DFT results

According to transition-state theory on optB88-vdW//r2SCAN+rVV10, the reaction [C5H7O2]* + Hf(NMe2)4 → NMe2* + [C5H7O2]Hf(NMe2)3* (Hf(NMe2)4 = tetrakis(dimethylamido)hafnium) at a full inhibitor layer of acetylacetone (enol) (bound by Hacac → C5H7O2* + ½ H2; 2.7 per nm²) on bare W(110) (1.48 nm² cell, gas at 10 Pa) (remark: not checked against measurements; from a constrained structure, not a true saddle; the final products' energy is unknown; with estimated vibrations) has a log10 of the net rate per site in s⁻¹, ignoring competing reactions (150 °C) of -32.3, a log10 of the net rate per site in s⁻¹, ignoring competing reactions (250 °C) of -27.5 and a log10 of the net rate per site in s⁻¹, ignoring competing reactions (350 °C) of -24.1.
According to transition-state theory on rev-vdW-DF2//r2SCAN+rVV10, the reaction AlMe3 → C3H8Al* + H* (by C-H scission; AlMe3 = trimethylaluminium) at a full inhibitor layer of (dimethylamino)trimethylsilane (bound by SiMe3(NMe2) → SiC5H14N* + ½ H2; 1.9 per nm²) on clean Ru(0001) (10 Pa gas pressure, 1.57 nm² cell) (remark: not checked against measurements; from a constrained structure, not a true saddle; the inhibitors move aside, over an unknown barrier; the top may be a constrained point on the way into the layer; with estimated vibrations) has a log10 of the net rate per site in s⁻¹, ignoring competing reactions (150 °C) of -1.6, a log10 of the net rate per site in s⁻¹, ignoring competing reactions (250 °C) of -1.2 and a log10 of the net rate per site in s⁻¹, ignoring competing reactions (350 °C) of -0.9.
At the transition-state theory on r2SCAN+rVV10 level, the reaction [C6H4S]H* + RuO4 → [C6H4S]ORuO2(OH)* at a full inhibitor layer of benzenethiol (bound by PhSH + NH2* → C6H5S* + NH3; 3.4 per nm²), less one molecule per cell, on non-crystalline Si3N4 with 4.3 surface NH2 and 4.3 surface NH per square nanometer (10 Pa gas pressure, 1.16 nm² cell) (remark: not checked against measurements; from a constrained structure, not a true saddle; its edge-sharing tetrahedra may be unusually reactive; one patch of a glass that a learned potential made; the slab has a lower form; the true top may be higher; with estimated vibrations) shows a log10 of the net rate per site in s⁻¹, ignoring competing reactions (150 °C) of -4.3, a log10 of the net rate per site in s⁻¹, ignoring competing reactions (250 °C) of -3.5 and a log10 of the net rate per site in s⁻¹, ignoring competing reactions (350 °C) of -2.9.
At the transition-state theory on r2SCAN+rVV10 level, the reaction HfCl4 → HfCl3* + Cl* at a full inhibitor layer of butanethiol (bound by BuSH → C4H9S* + ½ H2; 5.9 per nm²) on clean Mo(110) (10 Pa gas pressure, 1.54 nm² cell) (remark: not checked against measurements; from a constrained structure, not a true saddle; the final products' energy is unknown; the inhibitors move aside, over an unknown barrier; the top may be a constrained point on the way into the layer; with estimated vibrations) shows a log10 of the net rate per site in s⁻¹, ignoring competing reactions (150 °C) of -37.2, a log10 of the net rate per site in s⁻¹, ignoring competing reactions (250 °C) of -30.1 and a log10 of the net rate per site in s⁻¹, ignoring competing reactions (350 °C) of -25.2.